{"compound": "CaMgF4", "space_group": "Cmmm", "system": "+3.6% uniaxial strain along [100], other dimensions held", "method": "MACE-MPA-0 (machine-learned potential)", "energy difference ΔE with respect to the unstrained lattice [meV per atom]": 8.662, "uniaxial stress (tension positive) [GPa]": 5.292}
{"compound": "LiAg₃Cl₄", "space_group": "P4̄3m", "system": "-1% equibiaxial strain in (001)", "method": "GFN1-xTB (tight binding)", "energy difference ΔE with respect to the unstrained lattice [meV per atom]": 0.254, "average of the two in-plane principal stresses (tension taken as positive) [GPa]": -0.163}
{"compound": "KSrHfBiO6", "space_group": "F-43m", "system": "+0.75% biaxial strain in the (001) plane", "method": "vdW-DF-cx", "energy difference ΔE with respect to the unstrained lattice [meV per atom]": 1.696, "average of the two in-plane principal stresses (tension taken as positive) [GPa]": 2.461}
{"compound": "ScInAlN3", "space_group": "I4mm", "system": "+2% uniaxial strain along [110]", "method": "PET-OMAD-S (machine-learned potential)", "energy difference ΔE with respect to the unstrained lattice [meV per atom]": 3.349, "uniaxial stress (tension positive) [GPa]": 4.692}
{"compound": "CdHgSSe", "space_group": "P3m1", "system": "-1% biaxial strain in the (0001) plane", "method": "PET-OMAD-S (machine-learned potential)", "energy difference ΔE with respect to the unstrained lattice [meV per atom]": 1.468, "average of the two in-plane principal stresses (tension taken as positive) [GPa]": -0.880}
{"compound": "Ge₂SbAlS₅", "system": "2D sheet, biaxially strained in plane by -1.6%", "method": "SevenNet-l3i5 (machine-learned potential)", "energy difference ΔE with respect to the unstrained lattice [meV per atom]": 1.242, "average in-plane stress σ_2D (+ tensile, − compressive) [N/m]": -0.643}
{"compound": "ordered W₀.₇₅Mo₀.₂₅O₃", "space_group": "I4mm", "system": "+1.5% biaxial (100) strain at constant perpendicular cell length", "method": "PET-OMat-S (machine-learned potential)", "energy difference ΔE with respect to the unstrained lattice [meV per atom]": 8.849, "average of the two in-plane principal stresses (tension taken as positive) [GPa]": 6.244}
{"compound": "Co₅Ag₂Cu", "space_group": "P3m1", "system": "-2.25% equibiaxial strain in (0001)", "method": "EAM (force field)", "energy difference ΔE with respect to the unstrained lattice [meV per atom]": 11.40, "average of the two in-plane principal stresses (tension taken as positive) [GPa]": -6.604}
{"compound": "delafossite ScCuO₂", "space_group": "R3̄m", "system": "ε_[0001] = +2.4%, uniaxial", "method": "PET-OMAD-S (machine-learned potential)", "energy difference ΔE with respect to the unstrained lattice [meV per atom]": 6.625, "uniaxial stress (tension positive) [GPa]": 7.102}
{"compound": "HfZr2CN2", "space_group": "Imm2", "system": "+1.8% shear strain between [010] and [100]", "method": "SevenNet-0 (machine-learned potential)", "energy difference ΔE with respect to the unstrained lattice [meV per atom]": 1.205, "τ_shear [GPa]": 1.730}
{"compound": "α-LiFeO2-type lithium indate", "system": "ε_[001] = +2%, uniaxial", "method": "r2SCAN", "energy difference ΔE with respect to the unstrained lattice [meV per atom]": 0.805, "uniaxial stress (tension positive) [GPa]": 1.148}
{"compound": "GeSi₂O₆", "space_group": "C222", "system": "-1% equibiaxial strain in (001)", "method": "PET-MAD-S 1.6 (machine-learned potential)", "energy difference ΔE with respect to the unstrained lattice [meV per atom]": 1.111, "average of the two in-plane principal stresses (tension taken as positive) [GPa]": -1.217}
{"compound": "V₂NbTa₂C₅", "space_group": "Cm", "system": "[100], [010] shear strain component = +2.4%", "method": "PET-MAD-S 1.6 (machine-learned potential)", "energy difference ΔE with respect to the unstrained lattice [meV per atom]": 3.999, "τ_shear [GPa]": 5.232}
{"compound": "FeCo₂NiB₂", "space_group": "Cm", "system": "+2% equibiaxial strain in (010)", "method": "PET-OMat-S (machine-learned potential)", "energy difference ΔE with respect to the unstrained lattice [meV per atom]": 8.878, "average of the two in-plane principal stresses (tension taken as positive) [GPa]": 7.877}
{"compound": "molybdenum monophosphide", "space_group": "P6₃/mmc", "system": "+3% equibiaxial strain in (101̄0)", "method": "PET-MAD-S 1.6 (machine-learned potential)", "energy difference ΔE with respect to the unstrained lattice [meV per atom]": 36.28, "average of the two in-plane principal stresses (tension taken as positive) [GPa]": 13.15}
{"compound": "Ti₂Ru₄PtAl₃", "space_group": "R3m", "system": "ε_[0001] = +1.5%, uniaxial", "method": "PET-OMat-S (machine-learned potential)", "energy difference ΔE with respect to the unstrained lattice [meV per atom]": 2.412, "uniaxial stress (tension positive) [GPa]": 3.618}
{"compound": "InGaAlP₃", "space_group": "Cm", "system": "ε_[010] = -1%, uniaxial", "method": "PET-MAD-S 1.6 (machine-learned potential)", "energy difference ΔE with respect to the unstrained lattice [meV per atom]": 0.777, "uniaxial stress (tension positive) [GPa]": -1.116}
{"compound": "NiV₂S₄", "space_group": "C2/m", "system": "[100], [010] shear strain component = +3.38%", "method": "PET-OMat-S (machine-learned potential)", "energy difference ΔE with respect to the unstrained lattice [meV per atom]": 2.135, "τ_shear [GPa]": 1.342}
{"compound": "CoNiIn", "space_group": "P3m1", "system": "+3% biaxial (0001) strain at constant perpendicular cell length", "method": "SevenNet-l3i5 (machine-learned potential)", "energy difference ΔE with respect to the unstrained lattice [meV per atom]": 23.27, "average of the two in-plane principal stresses (tension taken as positive) [GPa]": 8.272}
{"compound": "InGa₃Al₂P₆", "space_group": "P4̄m2", "system": "-2% equibiaxial strain in (110)", "method": "GFN1-xTB (tight binding)", "energy difference ΔE with respect to the unstrained lattice [meV per atom]": 6.056, "average of the two in-plane principal stresses (tension taken as positive) [GPa]": -2.215}
{"compound": "NiFe", "space_group": "P2/m", "system": "+2.25% shear strain between [100] and [010]", "method": "EAM (force field)", "energy difference ΔE with respect to the unstrained lattice [meV per atom]": 4.257, "τ_shear [GPa]": 5.743}
{"compound": "WMoSe₃Te", "space_group": "P3m1", "system": "ε_[11̄00] = -1.5%, uniaxial", "method": "PBE+D3(BJ)", "energy difference ΔE with respect to the unstrained lattice [meV per atom]": 2.651, "uniaxial stress (tension positive) [GPa]": -2.683}
{"compound": "wurtzite gallium(III) arsenide", "space_group": "P6₃mc", "system": "uniaxial ε_[112̄0] = -2.25%, ε_⊥ = 0", "method": "revPBE", "energy difference ΔE with respect to the unstrained lattice [meV per atom]": 4.354, "uniaxial stress (tension positive) [GPa]": -2.571}
{"compound": "BaCaTi2O6", "space_group": "Fm-3m", "system": "+1.5% biaxial strain in the (111) plane, other dimensions held", "method": "SevenNet-0 (machine-learned potential)", "energy difference ΔE with respect to the unstrained lattice [meV per atom]": 6.796, "average of the two in-plane principal stresses (tension taken as positive) [GPa]": 5.657}